First-principles data

Within harmonic transition-state theory on RPBE//rev-vdW-DF2, the reaction WCl6* → WCl5* + Cl* on Si-terminated tetragonal WSi2(112) precovered with 14.5 Si per nm² (1.24 nm² cell) (remark: the layer rearranges into a lower form than its reference; an adsorbed state may be short-lived; the search may have missed a lower arrangement of the layer) is found to have a lg(k_fwd/s⁻¹) at 200 °C of 12.5, a lg(k_fwd/s⁻¹) at 300 °C of 12.5 and a lg(k_fwd/s⁻¹) at 400 °C of 12.5.
CH3C(C)CH* dissociation into CH3CCH* and C* on the Al/Ru-terminated RuAl(110) surface was studied in harmonic transition-state theory on rev-vdW-DF2 (remark: this method missed its lab check on barriers), where its lg(k_fwd/s⁻¹) at 200 °C equals 4.4, its lg(k_fwd/s⁻¹) at 300 °C equals 5.9, its lg(k_fwd/s⁻¹) at 400 °C equals 7.0 and its base-10 logarithm of the per-site reverse rate constant in s⁻¹ at 300 °C and unit coverages equals -0.2.